BiNiSe (space group P2₁3) | r2SCAN meta-GGA | B_0 89 GPa
SrSiN2 (space group P21/c) | r2SCAN meta-GGA | B_0 110 GPa
ScNbSi (space group Pnma) | r2SCAN meta-GGA | B_0 124 GPa
V₂Al (space group I4/mmm) | r2SCAN meta-GGA | B_0 126 GPa